Formula  Symmetry  Case  Theory  Remark  Result
Cu1 Ga1 Ir2  Fm-3m, No. 225  -  PET-OMat-S (machine-learned potential)  without LO-TO splitting  highest zone-center phonon frequency 220 cm⁻¹
L10 NiFe  -  +3% uniaxial strain along [100], other dimensions held  PBEsol+DMFT  -  calculated band gap 0.00 eV
Ni2 P2 Ti1  P-3m1, No. 164  -  r2SCAN  doubtful: the average over energy may be far from the value at the Fermi level itself, and can even change the other way  density of states within about 0.2 eV of the Fermi level 0.765 states/eV per atom
As2 Ba1 Ge1 O8  C2/m, No. 12  -1% biaxial strain in the (001) plane  HSE06  -  lowest optical phonon at the zone centre (negative if imaginary) 58.87 cm⁻¹
Cd2 Pb4 S3 Se3  C2/m, No. 12  -  HSE06  -  formation energy -0.58 eV per atom
Al4 As1 Sb3  Pm-3m, No. 221  -  PET-OMat-S (machine-learned potential)  -  bulk modulus 69 GPa
C4 Hf1 Mo1 Ti2  P2/m, No. 10  -  AM05  -  calculated band gap 0.00 eV
Cd1 Sb4 Se1 Tl4  R3m, No. 160  -  PBEsol  -  lowest optical phonon at the zone centre (negative if imaginary) 17.61 cm⁻¹